CdZnS2 (I-4m2, no. 119), Te(S) center (next to 2 Cd and 2 Zn), 1 out of 16 by HSE06 => substitution energy E_sub 0.92 eV
rubidium metaarsenite (Pbcm, no. 57) by AM05 => calculated largest Eg near the Fermi energy 4.040 eV, calculated ε(lowest unoccupied) − ε(highest occupied) 4.040 eV
BaMgPdAl (R3m) by HSE06 => near-Fermi-level density of states (DOS, window half-width ≈ 0.4 eV) 0.576 states/eV per atom
CsRbPdSe2 (Imm2), (010) surface, 19.0 Å film by LDA => EA 3.77 eV